Calculated properties

## WC-type MoC, point defect Bi_Mo, 1 in every 18 substituted
HSEsol results
DOS near EF (about ±0.4 eV): 0.184 states/eV per atom

## Ti2CGe MAX phase, point defect C_i (q = 0), supercell of 32 atoms
GGA-PBEsol results
DOS near EF (about ±0.4 eV): 0.390 states/eV per atom

## GdNi7O12 in Im-3, point defect Zn_Ni (6-fold site), 1 in every 14 substituted
HISS results
DOS near EF (about ±0.4 eV): 0.069 states/eV per atom
near-EF spin polarization: 100 %
total spin magnetic moment of the cell: 26 μ_B
largest on-site spin moment: 6.955 μ_B

## Ba4Ru3O10 in Cmce, In substituting for Ru (site 1 of 2), 1 in 6
GGA-PBEsol results
DOS near EF (about ±0.4 eV): 0.453 states/eV per atom
near-EF spin polarization: 1.44 %
largest on-site spin moment: 1.048 μ_B

## MoPt6Ni5 in Cmmm, Ga substituting for Pt (next to 2 Mo, 6 Ni and 4 Pt), 1 in 18
GGA-PBEsol results
DOS near EF (about ±0.4 eV): 1.178 states/eV per atom
near-EF spin polarization: -15.01 %
largest on-site spin moment: 0.411 μ_B

## Mo4GaSe8 in I-4m2
BEEF-vdW results
remark: doubtful: the cell's symmetry or starting geometry may have kept it from a lower structure
DOS near EF (about ±0.4 eV): 0.533 states/eV per atom
near-EF spin polarization: -14.24 %

## YTaGe in I4/mmm, point defect Ge_Ta (q = 0), supercell of 30 atoms
GGA-PBEsol results
DOS near EF (about ±0.4 eV): 0.818 states/eV per atom

## Cd4SnSe5 in C2/m, point defect Bi_Cd (site 1 of 2), 1 in every 12 substituted
r²SCAN+rVV10 results
DOS near EF (about ±0.4 eV): 0.091 states/eV per atom

## Y8CuSe7 in I4/mmm, point defect Te_Se (site 2 of 2), 1 in every 14 substituted
TM results
DOS near EF (about ±0.4 eV): 0.475 states/eV per atom

## TiNb2Si2 in P4/mbm, point defect In_Si, 1 in every 12 substituted
r2SCAN meta-GGA results
DOS near EF (about ±0.4 eV): 0.325 states/eV per atom

## CaLaPd5P2 in P4/mmm
r²SCAN+SOC results
DOS near EF (about ±0.4 eV): 0.235 states/eV per atom

## Cr4GeC2As in P-6m2, point defect N_C, 1 in every 8 substituted
GGA-PBEsol results
remark: doubtful: the cells may be in different spin or electronic states, so their differences needn't come from the stated change
DOS near EF (about ±0.4 eV): 0.937 states/eV per atom
near-EF spin polarization: -0.34 %
total spin magnetic moment of the cell: 0.102 μ_B
largest on-site spin moment: 0.598 μ_B

## CaPd2Au4 in I4/mmm, point defect Cd_Pd, 1 in every 8 substituted
HSE06 hybrid DFT results
DOS near EF (about ±0.4 eV): 0.232 states/eV per atom

## Ta5MoN6 in P31m, point defect Va_N (q = 0) (next to 5 Ta), supercell of 36 atoms
GGA-PBEsol results
DOS near EF (about ±0.4 eV): 0.283 states/eV per atom

## CaCoGa4 in Cmcm, point defect Ge_Ga (4-fold site), 6.25% Ge substitution
r2SCAN meta-GGA results
DOS near EF (about ±0.4 eV): 0.452 states/eV per atom

## Ge2SbSe3 in P2_1/m
r²SCAN+rVV10 results
DOS near EF (about ±0.4 eV): 0.199 states/eV per atom

## YZrAs in I4/mmm
HISS results
DOS near EF (about ±0.4 eV): 0.720 states/eV per atom

## La6GeP2Te3 in P-1
GGA-PBEsol results
DOS near EF (about ±0.4 eV): 0.383 states/eV per atom

## Zr6NO in R-3
GGA-PBEsol results
DOS near EF (about ±0.4 eV): 0.703 states/eV per atom

## La2Cu3Al in P6_3/mmc, point defect Va_Cu (q = 0), supercell of 36 atoms
HSE12s results
DOS near EF (about ±0.4 eV): 0.419 states/eV per atom

## HfSeTe in P2/m
rev-vdW-DF2 results
DOS near EF (about ±0.4 eV): 0.209 states/eV per atom

## WRh3 in P63/mmc, Ir substituting for Rh, 1 in 18
r2SCAN meta-GGA results
remark: doubtful: the average over energy may be far from the value at the Fermi level itself, and can even change the other way
DOS near EF (about ±0.4 eV): 0.679 states/eV per atom

## Ti2ZnSb3 in P-4m2
DFT-LDA results
DOS near EF (about ±0.4 eV): 0.664 states/eV per atom

## Mg5YPt in Cmcm, point defect Zn_Pt, 1 in every 6 substituted
optB88-vdW results
DOS near EF (about ±0.4 eV): 0.467 states/eV per atom